a test of r2SCAN+U's magnetic order (no splitting calculated) run on CsCoBr3 [P6_3/mmc] finished: average altermagnetic spin splitting (HSE06) = 0.000 eV
r²SCAN run on ZnCo4O5 [I-4] finished: formation energy per atom = -1.20 eV per atom
r²SCAN run on Li4YCl5 [P63/mmc] finished: density = 2.73 g/cm^3, ΔE vs. competing phases = 66 meV per atom, E_coh per atom = 3.64 eV per atom
an optimally tuned hybrid with spin-orbit coupling run on Cs2Tl4SbF9 [P1] finished: calculated energy band gap = 5.31 eV
HSE run on Li7O2N [R3m] finished: calculated min. direct gap = 1.38 eV, density = 1.72 g/cm^3, ΔE vs. competing phases = 110 meV per atom
HSE run on Rb2O3(ClO4) [Amm2] finished: net magnetization = 0.10 μB per atom
r2SCAN+U run on NaNiInF6 [P-31c] (remark: the magnetic order is undecided) finished: net magnetization = 0.22 μB per atom
r²SCAN run on Cu2Be7Te8 [Imm2] finished: formation energy per atom = -0.29 eV per atom
r²SCAN run on CsLaIrH5 [P4/nmm] finished: net magnetization = 0.00 μB per atom
r2SCAN+U run on NiAc2TcO6 [P21/c] finished: V/N = 13.0 Å3/atom
r2SCANh run on rock-salt BaO [Fm-3m] finished: calculated energy band gap = 3.11 eV [measured: band gap = 4.0 eV (rocksalt)]
r2SCAN+rVV10 run on RbOCN [Pbcm] finished: density = 3.01 g/cm^3, ΔE vs. competing phases = -7 meV per atom, E_coh per atom = 5.16 eV per atom
r2SCAN+rVV10 run on HfOS [P6_3mc] finished: V/N = 17.1 Å3/atom
r2SCAN+U run on CrTiF6 [P-1] finished: density = 3.55 g/cm^3
GGA-PBE run on Ti3Rh [P4/mmm] finished: net magnetization = 0.00 μB per atom
LDA run on Sb3O7(OH) [P1] finished: formation energy per atom = -1.51 eV per atom
a learned potential (on structures that it relaxed and DFT didn't) run on Li3SbS4 [R3c], ion: Li, by: vacancy, directions: 1 finished: lithium vacancy migration energy Em (machine-learning interatomic potential) = 0.26 eV
HSE run on B2O2NH [C2] finished: formation energy per atom = -1.74 eV per atom
r²SCAN run on CsPd3Pb5 [P6/mmm] finished: V/N = 30.3 Å3/atom
r²SCAN run on Na3MgF5 [P63/mcm] finished: density = 3.02 g/cm^3, E_coh per atom = 4.17 eV per atom
r2SCAN+U run on Mn9O8Cl2 [P-4m2] finished: calculated energy band gap = 1.01 eV
HSE run on BaWO4 [I-42m] finished: calculated min. direct gap = 6.31 eV
r²SCAN run on Ta2MoRe [Fm-3m] finished: rigidity modulus = 123 GPa, modulus of elasticity = 321 GPa
HSEsol run on CsTlLu2Se4 [P2/m] finished: calculated min. direct gap = 2.57 eV, density = 7.23 g/cm^3, ΔE vs. competing phases = 11 meV per atom
r2SCAN+D4 run on I3Cl [P-1] finished: V/N = 40.0 Å3/atom
GGA-PBE run on KMnBr2Cl2 [R-3] finished: calculated min. direct gap = 1.17 eV
r²SCAN run on Ta2Pb13Sn2Se3 [P-6m2] finished: net magnetization = 0.00 μB per atom
HSE06 with spin-orbit coupling run on CaBi2Te4 [R-3m] finished: calculated energy band gap = 0.13 eV
r2SCAN+rVV10 run on ordered MnSe0.5S0.5 [I-42d] finished: largest altermagnetic band splitting = 0.19 eV, average altermagnetic spin splitting = 0.031 eV, stabilization energy of the best altermagnetic state over the best non-altermagnetic state = 4.2 meV per magnetic atom
r2SCAN+rVV10 run on vacancy-ordered double perovskite Rb2HfBr6 [Fm-3m] finished: calculated energy band gap = 3.51 eV
r²SCAN run on Li2PtF6 [P4_2/mnm] finished: density = 5.50 g/cm^3, E_coh per atom = 3.92 eV per atom [measured: Li2PtF6 (Na2SnF6 type, P21/c): density = 5.41 g/cm³ (X-ray)]
r2SCAN+rVV10 run on Ca3C3Cl2 [C2/m] finished: net magnetization = 0.00 μB per atom